Calculated properties

Crystal	System	Theory	Remark	Result
bare (110) face of tungsten	reaction SiH3(NSi2H6) → SiH2(NSi2H6)* + H* at a full inhibitor layer of aniline (bound by aniline → C6H6N* + ½ H2; 2.7 per nm²), 1.48 nm² cell	r2SCAN+rVV10	the inhibitors move aside, over an unknown barrier	q_B(reacting W, TS) from Bader charge analysis 0.20 e; q_B(reacting Si, TS) from Bader charge analysis 1.52 e; q_B(reacting H, TS) from Bader charge analysis -0.36 e
bare (110) face of molybdenum	reaction C7H15F3NSi* → CH2* + C6H13F3NSi* at a full inhibitor layer of (dimethylamino)dimethyl(3,3,3-trifluoropropyl)silane (bound by SiMe2(C2H4CF3)(NMe2) → SiC7H15NF3* + ½ H2; 2.0 per nm²), 1.54 nm² cell	r2SCAN+rVV10	the reference surface relaxed to a lower form	d_TS(Si–C) of the bond cleaved in the reaction 2.09 Å; minimum possible magnitude of the transition state's imaginary frequency 146 1/cm; ZPVE contribution to the activation energy -0.04 eV
bare cubic TaN(100), distorted	tetrakis(dimethylamido)hafnium adsorbed on a full inhibitor layer of bis(dimethylamino)dimethylsilane (bound by SiMe2(NMe2)2 → SiC4H12N* + C2H6N*; 1.3 per nm²), less one molecule per cell,, 1.54 nm² cell	transition-state theory on rev-vdW-DF2//r2SCAN+rVV10	not checked against measurements; its electronic state is in doubt; the ideal slab's distortion is peculiar to this cell; with estimated vibrations	activation energy of non-dissociative desorption at 250 °C (Arrhenius) 3.00 eV; log10 of the rate constant for non-dissociative desorption in s⁻¹ at 150 °C -10.1; log10 of the rate constant for non-dissociative desorption in s⁻¹ at 250 °C -3.3; log10 of the rate constant for non-dissociative desorption in s⁻¹ at 350 °C 1.4
bare (111) face of copper	reaction TiBr4 → TiBr3* + Br* at a full inhibitor layer of aniline (bound by aniline → C6H6N* + ½ H2; 5.4 per nm²), less one molecule per cell,, 1.48 nm² cell	r2SCAN+rVV10	not checked against measurements; an inhibitor lifts off the surface, over an unknown barrier; from a constrained structure, not a true saddle; includes a rearrangement of the surface; the inhibitors move aside, over an unknown barrier; the top may be a constrained point on the way into the layer	E_TS relative to the separated reactants 0.00 eV; shift of the transition-state energy by the inhibitor, inhibited less uninhibited surface, each at its best site 1.84 eV
bare TiN(100) surface	reaction [C4H7O2]* + MoO2Cl2 → Cl* + [C4H7O2]MoO2Cl* at a full inhibitor layer of butanoic acid (bound by nPrCOOH → C4H7O2* + ½ H2; 5.6 per nm²), 1.78 nm² cell	optB88-vdW//r2SCAN+rVV10	not checked against measurements; in the adsorbed product the ligand only bridges to the surface	reaction energy from the separated reactants to the adsorbed products 0.45 eV
α-cristobalite SiO2(101) with 4.9 OCH3 per nm²	reaction OMe* + RuO4 → RuO4(OMe)* (bound by one of its O in the place of that OMe), 1.63 nm² cell	r2SCAN+rVV10	-	q_B(reacting Si, TS) from Bader charge analysis 3.35 e; q_B(reacting Ru, TS) from Bader charge analysis 2.44 e
NH2/OH/NH-terminated amorphous Si2N2O (1.7, 3.4 and 3.4 groups/nm², respectively)	tricarbonyl(2,3-dimethylbutadiene)ruthenium adsorbed, 1.18 nm² cell	ωB97M-V//r2SCAN+rVV10	not checked against measurements; one patch of a glass that a learned potential made; the slab has a lower form	adsorption energy for molecular (undissociated) adsorption, negative if favourable -0.89 eV
2×1-reconstructed Ge(100) with both atoms of each dimer terminated by one H apiece	AsH3 adsorbed, 1.28 nm² cell	optB88-vdW//r2SCAN+rVV10	not checked against measurements	adsorption energy for molecular (undissociated) adsorption, negative if favourable -0.26 eV
amorphous HfO2 with 6.7×10¹⁴ OH/cm²	reaction O-H* + HfCl4 → O-HfCl3* + HCl at a full inhibitor layer of benzoic acid (bound by PhCOOH + OH* → C7H5O2* + H2O; 5.0 per nm²), 1.19 nm² cell, gas at 10 Pa	transition-state theory on ωB97M-V//r2SCAN+rVV10	not checked against measurements; from a constrained structure, not a true saddle; one patch of a glass that a learned potential made; the final products' energy is unknown; with estimated vibrations	log10(net TOF / s⁻¹) at 150 °C, without competing reactions -39.3; log10(net TOF / s⁻¹) at 250 °C, without competing reactions -32.0; log10(net TOF / s⁻¹) at 350 °C, without competing reactions -27.1
bare (0001) face of cobalt	reaction [C4H10O3P]* + HfCl4 → Cl* + [C4H10O3P]HfCl3* at a full inhibitor layer of butylphosphonic acid (bound by BuPO3H2 → PC4H10O3* + ½ H2; 5.4 per nm²), less one molecule per cell,, 1.47 nm² cell	optB88-vdW//r2SCAN+rVV10	not checked against measurements	reaction energy from the separated reactants to the adsorbed products -1.14 eV
Si0.5Ge0.5(100)-(2×1) slab with one Cl adsorbed on each atom of the surface dimers	reaction Cl* + Si3H8 → H* + SiH(SiH3)2Cl, 1.22 nm² cell, gas at 10 Pa	transition-state theory on r2SCAN+rVV10	this method missed its lab check on sticking probabilities; one random arrangement of the alloy	E_a(from adsorbed state, 250 °C) in the Arrhenius rate law 1.40 eV; log10 of the frequency factor for reaction of the adsorbed molecule in s⁻¹ at 250 °C 10.8; log10 of the rate constant from the adsorbed state in s⁻¹ at 250 °C -2.7; log10 of the reverse rate constant in s⁻¹ at 250 °C -4.4; log10 of the reaction probability at 250 °C -16.9
wurtzite-structure (B4) CoO(0001) with 5.7 bridging OH per nm², standing in for the native oxide of cobalt	tetrakis(dimethylamido)hafnium adsorbed on a full inhibitor layer of ethanol (bound by EtOH + OH* → C2H5O* + H2O; 5.7 per nm²), 1.40 nm² cell	rev-vdW-DF2//r2SCAN+rVV10	not checked against measurements; this method nearly closes the oxide's gap	adsorption energy for molecular (undissociated) adsorption, negative if favourable -0.58 eV
Cu2O(100) with 5.6×10¹⁴ cm⁻² bridging OH (copper native oxide model)	reaction C2H5O* + H2O → EtOH + OH* at a full inhibitor layer of ethanol (bound by EtOH + OH* → C2H5O* + H2O; 5.6 per nm²), 1.43 nm² cell	optB88-vdW//r2SCAN+rVV10	r2SCAN+rVV10 missed its lab check on layers' densities and losses	transition-state energy relative to the adsorbed state 0.84 eV; E_TS relative to the separated reactants 0.70 eV; reaction energy including product desorption, relative to the separated reactants 0.26 eV
a-MoO3 with 4.1 OH/nm² (Mo native oxide model)	reaction Ru(tmm)(CO)3 → Ru(tmm)(CO)2* + CO (Ru(tmm)(CO)3 = tricarbonyl(trimethylenemethane)ruthenium) at a full inhibitor layer of pyridine (bound by pyridine → C5H4N* + H*; 2.0 per nm²), 1.46 nm² cell, gas at 10 Pa	transition-state theory on optB88-vdW//r2SCAN+rVV10	not checked against measurements; a structure isn't fully relaxed; its electronic state is in doubt; one patch of a glass that a learned potential made; with estimated vibrations	log10(net TOF / s⁻¹) at 150 °C, without competing reactions -7.3; log10(net TOF / s⁻¹) at 250 °C, without competing reactions -5.8; log10(net TOF / s⁻¹) at 350 °C, without competing reactions -4.8
disordered RuO2 adlayer on Ru(0001) with surface OH coverage of 3.8 per nm² (model of native RuOx on Ru)	reaction C4H9S* + H2O → BuSH + OH* at a full inhibitor layer of butanethiol (bound by BuSH + OH* → C4H9S* + H2O; 3.8 per nm²), 1.57 nm² cell	r2SCAN+rVV10	this method missed its lab check on layers' densities and losses; a higher saddle may lie on the way; a structure isn't fully relaxed; one patch of a glass that a learned potential made	E_TS relative to the separated reactants 1.01 eV
a-WO3 with 4.1 OH/nm² (W native oxide model)	reaction C6H11* + H2 → C6H12 + H* at a full inhibitor layer of 3-hexyne (bound by hexyne + H* → C6H11*; 2.7 per nm²), 1.46 nm² cell, gas at 10 Pa	transition-state theory on HSE06-D3(BJ)//r2SCAN+rVV10	r2SCAN+rVV10 missed its lab check on layers' densities and losses; an approximate top, which may be no true saddle; one patch of a glass that a learned potential made; the loss may only thin the layer; with estimated vibrations	log10(net TOF / s⁻¹) at 150 °C, without competing reactions -28.8; log10(net TOF / s⁻¹) at 250 °C, without competing reactions -22.6; log10(net TOF / s⁻¹) at 350 °C, without competing reactions -18.4; log10(net TOF / s⁻¹) at 450 °C, without competing reactions -15.3